Simulation summary

Task: estimate the HSE06 ΔSCF on r²SCAN+rVV10 geometries result for a surface Zn atom (bonded to 3 O, and to N of the adsorbate; 1.5 Å below the adsorbate-free surface's top heavy atom) beside intact adsorbed Zr(NMe2)4 on pristine am-InGaZnO₄ surface (coverage 0.86 × 10¹⁴ cm⁻²) (remark: its lab check passed, but had no case like this; one small patch, and a learned potential made the glass; partly dissociated, with a bond stretched by over 18%).
Answer: Zn 2p3/2 binding energy shift relative to the substrate peak 0.30 eV